LuTeAt (Pmmn) | r2SCAN+rVV10 | DOS-weighted average of E − E_VBM over occupied Te 5p states: -2.11 eV | occupation n_6p per At atom: 5.2 | DOS-weighted average of E − E_VBM over occupied At 6p states: -2.09 eV